## hydroxylated monoclinic HfO2(-111), with 2.3 terminal OH and 2.3 bridging OH per nm², reaction Ru(tmm)(CO)3 → RuC7H6O3* (in which the surface's O-H bond parts; Ru(tmm)(CO)3 = tricarbonyl(trimethylenemethane)ruthenium), 1.31 nm² cell
r²SCAN+rVV10 results
remark: not checked against measurements
reaction energy (from the separated reactants to the adsorbed products): -1.07 eV